Simulation summary

formula	functional	oxide-equivalent thickness of the dead layer [Å of SiO₂]	separation work [J m-2]
Pt on BO2-ended BaZrO3 at +0% strain, Ru first	PBEsol	0.467	3.24